Calculated properties

| crystal | symmetry | case | theory | result |
|---|---|---|---|---|
| Li2CrTi3O8 | P21/c | - | r²SCAN+U | magnetization M 0.14 μ_B/atom |
| yttrium rhodium phosphide YRhP | P6_3/mmc, #194 | - | GGA-PBE | magnetization M 0.00 μ_B/atom |
| VNBr2 | Cmc2_1, #36 | no spin | r²SCAN+rVV10 | density ρ 3.28 g/cm3; atomisation energy per atom 3.96 eV atom⁻¹ |
| pašavaite (Pd3Pb2Te2) | - | - | GGA-PBE | calculated bandgap 0.00 eV |
| EuHBr | P4/nmm | - | r²SCAN | average volume per atom 20.8 Å³/atom |
| AgScSe2 | R3m | - | HSE | calculated lowest direct bandgap 2.44 eV |
| Rh-Be-Al compound Rh4BeAl3 | I4/mmm, #139 | - | r²SCAN | E_f -1.06 eV atom⁻¹ |
| strontium nickel tantalum oxide Sr2NiTaO6 | I4/m, #87 | - | r²SCAN | E_f -2.75 eV atom⁻¹ |
| yttrium nickel silicide Y2NiSi2 | Cmcm, #63 | - | r²SCAN | magnetization M 0.00 μ_B/atom |
| strontium thorium tantalum oxide SrThTa2O8 | P2, #3 | - | r²SCAN | magnetization M 0.00 μ_B/atom |
| BiSbBr2 | C2/m, #12 | - | vdW-DF-cx | E_f -0.44 eV atom⁻¹ |
| sodium yttrium fluoride | I4_1/amd, #141 | - | HSE | magnetization M 0.00 μ_B/atom |
| potassium sodium sulfide K5Na3S4 | I-42m, #121 | - | HSEsol | average volume per atom 28.8 Å³/atom |
| DyPt4In | F-43m | - | GGA-PBE | E_f -0.80 eV atom⁻¹ |
| rubidium potassium gold selenide Rb2KAuSe2 | R3m, #160 | - | r²SCAN+rVV10 | E_f -1.07 eV atom⁻¹ |
| Cs3BO3 | Cmcm | - | GGA-PBE | average volume per atom 26.6 Å³/atom |